crystal, theory, remark, result, measured
TiN (100)/CuSbS2 (001) stack, r²SCAN+rVV10, -, d_min (film–substrate) 2.58 Å; dipole-induced potential shift at the interface -1.74 eV, -
TiN (100)/CaIn2P2 (0001) stack, r²SCAN+rVV10, this method failed a lab check: work of separation, interface separation energy 1.28 J/m², -
"cubic CdS (100) deposited on InP (100), lattice match 2", r²SCAN+rVV10, this method missed its lab check, electron barrier from InP into CdS -0.04 eV, the interface of CdS with InP: conduction band offset 0.56 eV (InP's edge is the higher)
trigonal GeO2 (10-10) deposited on InGaN2 (010) [wurtzite (10-10)], r²SCAN+rVV10 with HSE06 band edges, -, hole barrier from GeO2 into InGaN2 -2.39 eV; electron barrier from InGaN2 into GeO2 1.44 eV, -
ZrMo2 on Si(001), r2SCAN, -, interfacial energy per unit area (γ_int) -0.09 J/m², -
Fm-3m ZrN(100) on P63/mmc Pt2B(10-10), r²SCAN+rVV10, -, interface separation energy 2.60 J/m²; d_min (film–substrate) 1.50 Å; contact potential difference -3.26 eV, -
I4/mcm Mo5Ge3(100) on P63/mmc Zr(10-10), r²SCAN+rVV10, -, interface separation energy 3.55 J/m²; d_min (film–substrate) 2.60 Å; contact potential difference 0.21 eV, -
NiGe on 6H-SiC(000-1), r2SCAN, -, interfacial energy per unit area (γ_int) 1.71 J/m², -